Computed values

GGA-PBEsol run on α-cristobalite SiO₂(101) surface with 2.4 trimethylsiloxy and 2.4 OH groups per nm², band of the rock of CH3 bonded to Si (the highest in wavenumber of 3 such; 3 modes per cell) at the reacting site after the step O-H* + SiMe3(NMe2) → O-SiMe3* + HNMe2, 1.6 nm² cell (remark: not checked against measurements; one of several forms of this termination; the product may have lower forms; rough, from few k-points) finished: IR intensity per cell summed over both in-plane directions = 500 km/mol
rev-vdW-DF2 run on β-Si₃N₄(0001) with surface densities of 6.0 nm⁻² for NH₂ and 6.0 nm⁻² for NH, band of the wag of CH2 bonded to two C (mixed with the C-C stretch of CH2 bonded to two C; C-C stretch of CH bonded to two C and Ru; the lower in wavenumber of 2 such; one mode per cell) at the reacting site after the step Ru(chd)(CO)3 → Ru(chd)(CO)2* + CO (chd = 1,3-cyclohexadiene), 1.5 nm² cell (remark: not checked against measurements; the product may have lower forms) finished: per-cell infrared absorption intensity for light polarized normal to the surface = 0.7 km/mol